First-principles data

Crystal  Case  Functional  Remark  Lower limit of log10 r_uptake(Mo(110)) − log10 r_uptake(Si3N4) at 400 °C  Lower limit of log10 r_uptake(Mo(110)) − log10 r_uptake(Si3N4) at 550 °C  Upper end of the range of log10(rate on Mo(110) / rate on Si3N4) for uptake at 400 °C  Upper end of the range of log10(rate on Mo(110) / rate on Si3N4) for uptake at 550 °C
bare Mo(110) vs. amorphous Si3N4 (4.3 nm⁻² NH2, 4.3 nm⁻² NH)  initial uptake of MoCl5 after the inhibitor N,N-dimethylaniline (100 Pa; a full layer wherever it stays), precursor at 10 Pa  transition-state theory on rev-vdW-DF2//r2SCAN+rVV10 (no better than guessing on published processes)  this method missed its lab check on sticking probabilities; first steps on ideal surfaces, not a film's selectivity; one patch of a glass that a learned potential made; the limits are for a further step that takes 1 s or no time; the slab has a lower form; this approach missed its lab check on selectivity; uptake on Mo(110) may be too high; uptake on Si3N4 may be too high  -1.2  -4.4  0.5  1.4